DFT results

Rb2MnI4 (I4/mmm), -2.25% biaxial strain in the (001) plane / GGA-PBEsol / volume: 40 Å³/atom
NiPtO3 (R-3, no. 148) / r²SCAN / mean electron mass: 3.00 m_e
Ruddlesden-Popper barium orthostannate, +1.6% biaxial strain in (001), no Poisson relaxation / optB88-vdW / energy relative to the unstrained cell: 5.701 meV/atom / mean in-plane stress, positive in tension: 3.171 GPa
YRhF6 (R-3) / GGA-PBEsol / mean electronic relative permittivity: 2.665 / long-wavelength refractive index (mean over directions): 1.633
Co2HfGa (P4/mmm), +3% biaxial strain in the (001) plane / MACE-MPA-0 (machine-learned potential) / volume: 14 Å³/atom
In6P3AsSb2 (P3m1, no. 156), uniaxial [1-100] strain of -1.5% / DFT-LDA / volume: 28 Å³/atom
RbAuS (Cmcm) / r²SCAN / energy of formation: -0.9 eV/atom
MgZn3S4 (P-4m2, no. 115), cell parameters taken from MgCd3S4 / r²SCAN / mean distance to the nearest neighbour: 2.510 Å / mean distance from the Zn site to its 4 nearest neighbours: 2.498 Å
ZrSiC2 (P63mc), -1.5% biaxial strain in the (0001) plane / PET-OMat-S (machine-learned potential) / volume: 13 Å³/atom
NaCaP (F-43m) / r²SCAN+D3(BJ) / volume: 25 Å³/atom
SrMgZnIn2 (I-4m2, no. 119) / GGA-PBEsol / lowest optical phonon at the zone centre (negative if imaginary): 53.73 cm⁻¹ / resistivity from phonons at 300 K (in the basal plane): 20.79 μΩ cm / resistivity from phonons at 300 K (along c): 17.41 μΩ cm / electron-phonon coupling constant λ: 0.469 / electrons' mean free path at 300 K: 7.746 nm
ferroelectric LN (R3c, no. 161) / DD-r²SCANH / calculated band gap: 5.8 eV; vs lab value: optical gap 3.7 eV (298 K)
TiNi2 (Fd-3m, no. 227) / WC (remark: without LO-TO splitting) / top optical phonon: 462 cm-1
KCaAs (P4/nmm, no. 129) / mBEEF / calculated smallest direct gap: 2.314 eV
IrGaGe (F-43m, no. 216) / GGA-PBEsol / volume: 17 Å³/atom
Mg3Zn3S2Te4 (P3m1, no. 156) / r²SCAN / hole mass (harmonic mean over directions): 0.365 m_e
Ta3B2 (P4/mbm, no. 127) / r²SCAN / resistivity from phonons at 300 K (in the basal plane): 11.36 μΩ cm / resistivity from phonons at 300 K (along c): 6.665 μΩ cm / electron-phonon coupling constant λ: 0.206 / electrons' mean free path at 300 K: 17.45 nm
Zn2ScGa3O8 (R-3m, no. 166) / DFT-LDA / energy of formation: -2.3 eV/atom
KTlInTaSe4 (I222) / PET-OMAD-S (machine-learned potential) / energy of formation: -0.7 eV/atom
Mg2YBiO6 (R3, no. 146) / GGA-PBEsol / elastic constant C33: 182.5 GPa / elastic constant C44: 73.38 GPa / Poisson's ratio (Hill average): 0.269 / longitudinal speed of sound in a polycrystal: 6.020 km/s / transverse speed of sound in a polycrystal: 3.383 km/s / elastic Debye temperature: 487.1 K
Ag2InBSe4 (I-4) / HSEsol / calculated smallest direct gap: 1.532 eV
Mg6HfO8 (Fm-3m) / r²SCAN+D3(BJ) (remark: doubtful: it includes the strain energy of another functional's geometry) / energy of formation: -3.1 eV/atom
TlInBi2O8 (C2/m, no. 12) / r²SCANh / calculated band gap: 1.2 eV
Al2C (P-3m1, no. 164) / r²SCAN-L / volume: 12 Å³/atom
TiTaRe2 (Pmmm, no. 47) / SevenNet-l3i5 (machine-learned potential) / energy of formation: -0.2 eV/atom
CsRb2Na3Bi2 (R-3m, no. 166) / GGA-PBEsol / bulk modulus: 10 GPa
Y2Se3 (yttrium sesquiselenide) (C2/m, no. 12) / EV93 / mean electronic relative permittivity: 6.518 / long-wavelength refractive index (mean over directions): 2.553
LiAg2Si (Fm-3m, no. 225) / r²SCAN / volume: 15 Å³/atom
TiMo4 (R-3m, no. 166), cell parameters taken from CrMo4 / WC / calculated band gap: 0.0 eV
Ca2Cu2Sn (Cmmm) / DFT-LDA (remark: doubtful: it relaxed to a cell whose proportions differ from the given one's by over 8%) / density of states within about 0.2 eV of the Fermi level: 0.419 states/eV per atom
Hg5BeSe2Te4 (P3m1, no. 156) / MACE-MPA-0 (machine-learned potential) / lowest optical phonon at the zone centre (negative if imaginary): 17.03 cm⁻¹
NaBeP (P4/nmm, no. 129) / r²SCAN+D3(BJ)-ATM / mean electronic relative permittivity: 6.657 / long-wavelength refractive index (mean over directions): 2.580